Simulation summary

Crystal & Space group & System & Functional & Remark & Result \\
\hline
lithium hexafluorostannate & P3̄1m, no. 162 & - & r2SCAN+rVV10 & - & m_h* along the lightest direction 6.53 m_0; hole effective mass in the heaviest direction 16.97 m_0; splitting between the spin-up and spin-down valence band maxima 0.00 eV; VB1–VB2 splitting at the VBM 0.20 eV \\
In₃Te₂Se & I4/mmm, no. 139 & - & r2SCAN+rVV10 & - & crystallographic density D_x 6.68 g cm⁻³; E_hull (compound itself excluded from the hull) 76 meV per atom; atomisation energy per atom 3.04 eV/atom; DOS(E_F) 0.47 per eV per atom \\
Sn₂Ti₃N₂(0001) surface & R3̄m, no. 166 & slab: large & DFT (r2SCAN) & relaxed again to a c axis 9% longer than its try's & r²SCAN adsorption energy of H 0.37 eV \\
CaO2 & Pa-3 & - & hybrid DFT (HSE06) & - & computed E_gap 5.74 eV \\
Re₃Nb₅ & Im3̄m, no. 229 & point defect Oᵢ & revTPSS & - & Δμ_tot of the cell upon incorporation of a single O atom 0.00 μB \\
Tc₃ThB₂(112̄2) surface & P6/mmm, no. 191 & - & DFT (r2SCAN) & - & work function Φ 3.75 eV \\
GaCd₃Cu₈GdGe₃Te₄Se₁₂ & Cm, no. 8 & - & r2SCAN+rVV10 & - & crystallographic density D_x 5.92 g cm⁻³; E_hull (compound itself excluded from the hull) 61 meV per atom; atomisation energy per atom 3.53 eV/atom \\
TiMn₂Sr₆Ge₃O₁₈ & Cmmm, no. 65 & - & DFT (r2SCAN) & - & bulk modulus K 192 GPa \\